Simulation summary

Ag3TaTe2Se2 in Cmm2, electrons
functional: HSE06 with spin–orbit coupling
(PF/τ)_max (300 K): 12 ×10¹⁰ W/(m K² s)
(PF/τ)_max (600 K): 19 ×10¹⁰ W/(m K² s)
(PF/τ)_max (900 K): 21 ×10¹⁰ W/(m K² s)

hafnium zirconium palladium antimonide Hf2ZrPd4Sb4 in I-42m, positive charge carriers (holes)
functional: HSE06 with spin–orbit coupling
(PF/τ)_max (300 K): 19 ×10¹⁰ W/(m K² s)
(PF/τ)_max (600 K): 50 ×10¹⁰ W/(m K² s)
(PF/τ)_max (900 K): 73 ×10¹⁰ W/(m K² s)

dysprosium indium carbide Dy3InC in Pm-3m, positive charge carriers (holes)
functional: r2SCAN with spin–orbit coupling
remark: The undoped crystal's own electrons and holes change the coefficient by 10 μV/K or more up to 10²⁰ per cm³ at 300 K, up to 10²⁰ at 600 K and up to 10²¹ at 900 K, and the second set's often at heavier doping and lower temperature too. Those values, of which some even have their sign reversed, hang on the overlap, and on giving electrons and holes the same relaxation time. r2SCAN can close a real gap. In the DFT code and without spin-orbit coupling, HSE06 gives these bands no gap
(PF/τ)_max (300 K): 7.7 ×10¹⁰ W/(m K² s)
(PF/τ)_max (600 K): 25 ×10¹⁰ W/(m K² s)
(PF/τ)_max (900 K): 31 ×10¹⁰ W/(m K² s)

alpha-GeS, positive charge carriers (holes)
functional: HSE06 with spin–orbit coupling
(PF/τ)_max (300 K): 13 ×10¹⁰ W/(m K² s)
(PF/τ)_max (600 K): 39 ×10¹⁰ W/(m K² s)
(PF/τ)_max (900 K): 64 ×10¹⁰ W/(m K² s)

calcium zinc fluoride CaZn2F6 in P-31m, electrons as charge carriers
functional: r2SCAN with spin–orbit coupling
(PF/τ)_max (300 K): 3.1 ×10¹⁰ W/(m K² s)
(PF/τ)_max (600 K): 8.6 ×10¹⁰ W/(m K² s)
(PF/τ)_max (900 K): 16 ×10¹⁰ W/(m K² s)

lead zirconium oxide PbZrO3 in Imma, positive charge carriers (holes)
functional: r2SCAN with spin–orbit coupling
peak relaxation-time-normalized power factor at 300 K with S at least 100 μV K⁻¹ in absolute value: 9.0 ×10¹⁰ W/(m K² s)

lithium niobium oxide LiNbO2 in R3m, positive charge carriers (holes)
functional: r2SCAN with spin–orbit coupling
peak relaxation-time-normalized power factor at 900 K with S at least 100 μV K⁻¹ in absolute value: 24 ×10¹⁰ W/(m K² s)

beryllium cadmium tin arsenide BeCdSn2As4 in I-42m, electrons as charge carriers
functional: r2SCAN with spin–orbit coupling
remark: The undoped crystal's own electrons and holes change the coefficient by 10 μV/K or more up to 10¹⁸ per cm³ at 600 K and up to 10¹⁹ at 900 K, and the second set's often at heavier doping and lower temperature too. Those values hang on the gap, and on giving electrons and holes the same relaxation time. r2SCAN usually makes a gap too narrow. HSE06 gives these bands a gap of 0.60 eV
(PF/τ)_max (300 K): 3.9 ×10¹⁰ W/(m K² s)
(PF/τ)_max (600 K): 11 ×10¹⁰ W/(m K² s)
(PF/τ)_max (900 K): 21 ×10¹⁰ W/(m K² s)